Computed values

| formula | symmetry | case | method | remark | result |
|---|---|---|---|---|---|
| β-Si3N4 | P63/m | Si on N's site next to Ti on Si's site, charge 0, spin 1/2, on the N site with 3 Si at a mean 1.73 Å, about Cs symmetry, nucleus: Si with 4 N at 1.72 to 1.73 Å, 3.53 Å from the atom with the most spin, mean of 2 alike | DD-PBE0 on HSE06 geometries | - | Voronoi atomic spin population ρ 0.004 electrons |
| MgO(111) (hydroxylated, bridging OH: 13.1 nm⁻²) | - | F atom (in F5W; bonded to W; accepting 2 H bonds from O; one of 5 alike) of reacted WF6 (split into F5OW (with O from the slab, with no bond to the surface) and F (on Mg)), coverage 1.09 × 10¹⁴ cm⁻² | r²SCAN ΔSCF on r²SCAN+rVV10 geometries | its lab check passed, but had no case like this; other products may be lower | BE(F 1s) relative to E_vac of the surface prior to adsorption (single-line experimental calibration) 687.94 eV |
| bixbyite-structure In2O3(111) surface hydroxylated with 3.4 bridge-bonded OH per nm² | - | reaction O-H* + SiH3(NiPr2) → O-SiH3* + HNiPr2 (first ligand exchange), 1.78 nm² surface cell | r²SCAN+rVV10 | the saddle may be that of another motion | ZPE shift of the forward reaction barrier, from the adsorbed state 0.03 eV; ΔZPE of the transition state relative to the separated reactants 0.04 eV |
| PbF2 in its bulk form | Fm-3m | etch reaction PbF2(s) + 2 HBr(g) → PbBr2(g) + 2 HF(g) | rev-vdW-DF2//r²SCAN+rVV10 | only r2SCAN+rVV10 has a lab check's verdict | net reaction energy per atom removed 1.14 eV |
| zinc blende GaAs | - | carbon-tin pair (C_As–Sn_Ga), lowest-energy configuration for each charge state | DD-r²SCAN | - | lowest principal elastic dipole moment at charge 0 (positive sign: defect expands the lattice) -7.9 eV; intermediate principal elastic dipole component, charge 0 (sign convention: positive = expansive) -7.9 eV; P_1 in the 0 charge state (elastic dipole principal values ordered P_1 ≥ P_2 ≥ P_3, positive for dilatation of the crystal) -7.0 eV |
| ZrB2 | P6/mmm | Ir on Zr's site | optB86b-vdW on r²SCAN geometries | not checked against measurements; may not be converged with the cell's size | dissolution energy of Ir with elemental bulk Ir and Zr as reference states 5.42 eV |
| monoclinic Ga2O3 | - | magnesium-tin pair (Mg_Ga–Sn_Ga), lowest-energy configuration for each charge state | HSEsol | not checked against measurements | trap level E_t − E_v (+/0) 0.42 eV; pressure coefficient of the (+1/0) charge transition level with respect to the valence band edge -7 meV/GPa; d[E_C − ε(+1/0)]/dP 51 meV/GPa |
| HfO2(-111) (monoclinic, clean surface) | - | N atom (in C4H12HfN2; bonded to 2 C and Hf, and to Hf of the surface) of the adsorbed product of the step Hf(NMe2)3* → Hf(NMe2)2* + NMe2* (earlier: Hf(NMe2)4 dissociates at its bond to NMe2), coverage 0.76 × 10¹⁴ cm⁻² | PBEsol ΔSCF on r²SCAN+rVV10 geometries | its lab check passed, but had no case like this; the product may have lower forms | BE(N 1s) relative to E_vac of the surface prior to adsorption (single-line experimental calibration) 403.41 eV |
| one O atom on free-standing graphene with a six-atom hole (one ring) whose 6 rim atoms are replaced by O | - | - | r²SCAN+rVV10 | r2SCAN+rVV10 missed the one such barrier measured; the top is that of leaving the landing site, not of the opening itself; assumes that the spin changes freely; changing places with one of the sheet's atoms may be far easier | activation energy for crossing the sheet from the site where it lands 3.21 eV |
| a-ZrSiO4 | - | one Kr atom, closest guest–host pair Kr···O at 2.58 Å, in one cell's bottleneck centred 1.65 Å from the nearest atom of the glass without the guest | r²SCAN on r²SCAN+rVV10 geometries | not checked against measurements; a learned potential made the glass; bonds of the glass change; what the saddle joins is unconfirmed | permeation activation energy E_P (maximum along the most favorable pathway through the glass, measured from the free gas) 4.04 eV; percolation barrier for diffusion through the glass, measured from the deepest site 3.73 eV |
| grain-boundary Ta in bcc W, S3 (112)[1-10] symmetric tilt boundary | - | 1 solute atom per 0.74 nm² | GGA-PBEsol | only its sign in r2SCAN was checked against measurements | free-surface minus interface segregation energy per solute atom (Rice-Wang, negative = embrittling), with the most stable site on either fracture surface -0.17 eV |
| HCOOH adsorbate on Ir(211) precovered with acetylacetonate (acac) at an areal density of 1.6 nm⁻² | - | 1.82 nm² cell, acac: acetylacetonate | r²SCAN+rVV10//rev-vdW-DF2 | the same calculation in rev-vdW-DF2 missed its lab check on clean surfaces; the layer rearranges into a lower form than its reference; the search may have missed a lower arrangement of the layer; the clean surface's cell may differ in width | adsorption energy difference from the bare surface (positive if weaker) 0.13 eV |
| amorphous Ga-Zn oxide (Ga:Zn = 2:1) | - | O atom (neighbours Ga at 1.81 Å (which has 4 O), Zn at 1.93 Å (4 O), Zn at 1.93 Å (4 O)), defect-free, quenched sample 6, 1 eV broadening, energy scale calibrated to ZnO's measured peak | r²SCAN with a full core hole | such values missed their lab check; a learned potential made the glass | O K-edge XANES onset energy at σ = 0.25 Mb 532.22 eV; normalized first moment of the O K-edge XAS spectrum over 528–548 eV 538.55 eV; O K-edge NEXAFS peak position (1st of 2) 535.0 eV; absorption peak position E_peak at the O K edge (peak 2 of 2) 541.2 eV |
| a 3-atom Nb cluster on Cu(100) | - | lowest form found, unreacted with the surface | r²SCAN+rVV10 | this method missed its lab check | energy gain per atom on clustering of isolated adatoms (positive if clustering is favorable) 1.38 eV; adatom detachment energy (one atom, final state an isolated adatom) 1.86 eV; ΔE per atom relative to bulk metal 1.65 eV; E_bind per atom, free-atom reference (positive = stable) 5.11 eV |
| reaction Ni(tmeda)Cl2(g) + 3 Al(CH3)3(g) → NiAl(s) + 2 Al(CH3)2Cl(g) + tmeda(g) + 5 CH3(g) | - | tmeda: tetramethylethylenediamine | ωB97M-V with measured sublimation enthalpies and rev-vdW-DF2's formation energy of the solid | this method missed its lab check | ΔH_rxn(298 K) 6.22 eV |
| •N≡Si2Ga dangling bond with an added F, near the interface of Si3N4 on polar-face Al0.25Ga0.75N | - | 1.1 Å deep in a-Si3N4 beyond interface no. 1 (metal-polar Al0.25Ga0.75N(0001)) | TASK | one site in one model; one charge is only metastable; the glass itself may hold the carrier; a lower structure may be missing; the passivant doesn't stay bonded at the defect; the defect moves or rebonds away from this site; a nearby site is lower; a lower state of another sort isn't counted; the same calculation in HSE06 missed its lab check | (0/-1) charge transition level above the VBM of Al0.25Ga0.75N 0.33 eV |